| crystal | symmetry | functional | modulus of rigidity (Hill average) [GPa] | Hill Young's modulus E_H [GPa] | polycrystalline Poisson's ratio ν (Hill average) | aggregate compressional wave velocity V_P [km/s] | S-wave velocity of the polycrystalline material [km/s] | θ_D from elastic constants [K] |
|---|---|---|---|---|---|---|---|---|
| K2Li2MoO4 | C2/m | CHGNet 0.3.0 (machine-learned potential) | 26.72 | 67.16 | 0.257 | 4.960 | 2.837 | 389.3 |